{"compound": "Cu2Al3", "space_group": "P-3m1", "system": "magnesium substituting for aluminum (MgAl) (11-fold site), 1 of 18 replaced", "method": "r²SCAN", "substitution energy [eV]": 0.0}
{"compound": "WMo3ReS10", "space_group": "Cm", "system": "two-dimensional crystal, 1L nanosheet", "method": "r2SCAN+D3(BJ)-ATM", "cleavage energy [J/m2]": 0.3}
{"compound": "strontium orthostannate", "space_group": "Cmce", "system": "Re atom occupying a Sn lattice site, 1 in 4", "method": "GGA-PBEsol", "remark": "doubtful: two programs disagree under PBEsol", "largest spin moment on one atom [μB]": 1.550}
{"compound": "ZrCoPt2", "space_group": "I4/mmm", "method": "r²SCAN", "density of states within about 0.2 eV of the Fermi level [states/eV per atom]": 0.405, "mean Fermi velocity [10⁵ m/s]": 4.931, "spin polarisation near the Fermi level [%]": -10.56, "largest spin moment on one atom [μB]": 1.881}
{"compound": "Y3Sc5C2N2S4", "space_group": "Cm", "method": "LDA", "remark": "doubtful: it includes the strain energy of another functional's geometry", "energy of mixing from Y4CNS2 and Sc4CNS2 in the P2/m structure [meV/atom]": 37.93}
{"compound": "Nb3Co", "space_group": "Pm-3n", "method": "BEEF-vdW", "volume [Å³/atom]": 16}
{"compound": "TaW7", "space_group": "P-4m2", "system": "niobium substituting for tantalum (NbTa), 1 of 4 replaced", "method": "N12", "remark": "doubtful: it includes the strain energy of another functional's geometry", "substitution energy [eV]": 0.1}
{"compound": "(110) Pt3Ag5 surface", "space_group": "P4/mmm", "system": "film thickness 9.9 Å", "method": "BLYP", "density of states within about 0.2 eV of the Fermi level [states/eV per atom]": 0.663}
{"compound": "Ba4Cu8Te5Se3", "space_group": "Pm", "method": "HSE06", "remark": "doubtful: it includes the strain energy of another functional's geometry", "energy of mixing from BaCu2Te2 and BaCu2Se2 in the Pnma structure [meV/atom]": 5.895}
{"compound": "(110) Ba2Pt3 surface", "space_group": "Cmce", "system": "film thickness 7.3 Å", "method": "r²SCAN", "work function [eV]": 2.9}
{"compound": "Sc2S2Te", "space_group": "Immm", "system": "(010) surface, 12.6 Å film", "method": "rev-vdW-DF2", "ionization energy [eV]": 5.5}
{"compound": "Pt4Ni", "space_group": "I4/m", "system": "(110) surface, 4.3 Å film", "method": "HSE06", "calculated band gap [eV]": 0.0}
{"compound": "BaLaAu2Sn2", "space_group": "P-3m1", "method": "PET-OMat-S (machine-learned potential)", "shear modulus (Hill average) [GPa]": 23.48, "Young's modulus (Hill average) [GPa]": 60.91, "elastic constant C11 [GPa]": 102.5, "elastic constant C12 [GPa]": 32.05, "elastic constant C13 [GPa]": 35.01, "elastic constant C33 [GPa]": 57.67}
{"compound": "CoNiGe", "space_group": "Pmc21", "system": "neutral vacant germanium site (VGe) (next to 3 Co and 7 Ni), 24-site supercell", "method": "HSE06", "density of states within about 0.4 eV of the Fermi level [states/eV per atom]": 0.261, "spin polarisation near the Fermi level [%]": 2.56, "net spin moment of the cell [μB]": 14.5, "largest spin moment on one atom [μB]": 1.843}
{"compound": "CsInBr3", "space_group": "P-1", "system": "sulfur substituting for bromine (SBr) (site 1 of 3), 1 of 18 replaced", "method": "r²SCAN", "calculated widest gap near the Fermi level [eV]": 1.211, "calculated gap between filled and empty levels [eV]": 0.934}
{"compound": "V2Nb3Ta2C7", "space_group": "R3m", "system": "germanium substituting for carbon (Ge_{C}) (site 6 of 7), 14.3% Ge doping", "method": "BEEF-vdW", "density of states within about 0.4 eV of the Fermi level [states/eV per atom]": 0.474}
{"compound": "Hf5In2", "space_group": "C2/m", "method": "MACE-MPA-0 (machine-learned potential)", "bulk modulus [GPa]": 94}
{"compound": "(11-20) Sr2MgZn surface", "space_group": "R3m", "system": "film thickness 9.5 Å", "method": "LDA", "remark": "doubtful: it includes the strain energy of another functional's geometry", "surface energy [J/m2]": 0.5}
{"compound": "(11-20) SrAu2Cu surface", "space_group": "R-3m", "system": "film thickness 11.1 Å", "method": "HISS", "calculated band gap [eV]": 0.0}
{"compound": "Ca2IrPd3Ga4", "space_group": "P-4m2", "system": "neutral antisite iridium on the palladium sublattice (IrPd) (4-fold site), 30 atoms per supercell, pure elements as reference", "method": "r²SCAN", "defect formation energy [eV]": 0.3}
{"compound": "CsCaBr3 (caesium calcium bromide)", "space_group": "Cmcm", "method": "HSE06", "volume [Å³/atom]": 37}
{"compound": "CsLi2Sb", "space_group": "Pmmn", "method": "DD-RSH-CAM", "calculated widest gap near the Fermi level [eV]": 1.798, "calculated gap between filled and empty levels [eV]": 1.798}
{"compound": "ZnTe (zinc telluride)", "system": "vanadium substituting for zinc, 12.5% V doping", "method": "GGA-PBEsol", "net spin moment of the cell [μB]": 3, "largest spin moment on one atom [μB]": 2.481}
{"compound": "Zr2TiMoSe8", "space_group": "C2/m", "system": "two-dimensional crystal, 1L nanosheet", "method": "LDA", "remark": "doubtful", "density of states within about 0.2 eV of the Fermi level [states/eV per atom]": 0.566}
{"compound": "Fe6PdPt3Ni4", "space_group": "P1", "method": "MACE-MPA-0 (machine-learned potential)", "volume [Å³/atom]": 13}
{"compound": "(110) Ti2Ag3 surface", "space_group": "P4/nmm", "system": "film thickness 9.4 Å", "method": "GGA-PBEsol", "work function [eV]": 4.5}
{"compound": "Co2AlSi", "space_group": "Fm-3m", "method": "PET-OMat-S (machine-learned potential)", "volume [Å³/atom]": 11}
{"compound": "(100) Cd5S3Se2 surface", "space_group": "Immm", "system": "film thickness 7.7 Å", "method": "r2SCAN+SOC", "electron affinity [eV]": 4.8}
{"compound": "RbCdGeAs2", "space_group": "P-1", "system": "(001) surface, 12.2 Å film", "method": "LDA", "remark": "doubtful: it includes the strain energy of another functional's geometry", "surface energy [J/m2]": 0.7}
{"compound": "Rb2AgRhCl6", "space_group": "P-3m1", "method": "r2SCAN+D3(BJ)-ATM", "mean electron mass [m_e]": 1.30}
{"compound": "Sn2Si3Ge2C", "space_group": "Pm", "method": "r²SCAN", "density of states within about 0.4 eV of the Fermi level [states/eV per atom]": 0.114, "energy of mixing from Sn2Ge5C and Sn2Si5C in the Pm structure [meV/atom]": -19.65}
{"compound": "NbNi2Al3", "space_group": "P4/mmm", "system": "neutral Al vacancy (4-fold site), 24-atom cell, from the pure elements", "method": "MACE-MPA-0 (machine-learned potential)", "defect formation energy [eV]": 2.5}